Calculated properties

## AgGaSiSe4 (Pc)
r2SCAN meta-GGA results
heat of formation: -0.5 eV per atom

## CdSeO4 (Pmn21)
r2SCAN+rVV10 results
heat of formation: -1.0 eV per atom
experimental value: CdSeO4 (phase not stated): formation enthalpy -633 kJ/mol (single crystal, 298 K)

## Hg2Zn2S3O12 (C2/c)
r2SCAN meta-GGA results
heat of formation: -1.3 eV per atom

## Bi2BaO4 (C2/m)
r2SCAN meta-GGA results
heat of formation: -1.8 eV per atom

## SnPtLi2 (F-43m)
GGA-PBEsol results
heat of formation: -0.7 eV per atom

## TaCaNaS4 (Pnma)
r2SCAN+rVV10 results
heat of formation: -1.6 eV per atom

## CuAsTe (Pnma)
r2SCAN+rVV10 results
heat of formation: 0.0 eV per atom

## AgSr2S2I2 (I4/mmm)
r2SCAN+rVV10 results
heat of formation: -1.5 eV per atom

## Tl3(SO4)F (P-43m)
r2SCAN+rVV10 results
heat of formation: -1.5 eV per atom

## AlKSiTe4 (I222)
r2SCAN+rVV10 results
heat of formation: -0.6 eV per atom

## PbMg3Se (P-4m2)
r2SCAN+rVV10 results
heat of formation: -0.5 eV per atom

## AlZr2N MAX phase
r2SCAN+rVV10 results
heat of formation: -1.2 eV per atom

## Ti2N2IBr (Cmcm)
r2SCAN+D4 results
heat of formation: -1.5 eV per atom

## K4Po3 (P63/mmc)
r2SCAN+rVV10 results
heat of formation: -0.9 eV per atom

## PtGeP (P213)
r2SCAN meta-GGA results
heat of formation: -0.4 eV per atom

## In7Hg4 (P4/mmm)
r2SCAN meta-GGA results
heat of formation: 0.0 eV per atom

## CsSiTe3 (Cc)
r2SCAN+rVV10 results
heat of formation: -0.6 eV per atom

## Pt3PdLi4 (P-6m2)
optB86b-vdW results
heat of formation: -0.6 eV per atom

## Sn2InLa (P4/mmm)
r2SCAN meta-GGA results
heat of formation: -0.6 eV per atom

## Ni2K3P2 (C2/m)
r2SCAN+rVV10 results
heat of formation: -0.4 eV per atom

## Hg3S2I2 (Imma)
r2SCAN+rVV10 results
heat of formation: -0.3 eV per atom

## OsReNb2 (Fm-3m)
PBE0 results
heat of formation: -0.4 eV per atom

## Na2BaUOS4 (Immm)
r2SCAN meta-GGA results
heat of formation: -2.0 eV per atom

## Os2PaYGe4 (Immm)
r2SCAN meta-GGA results
heat of formation: -0.5 eV per atom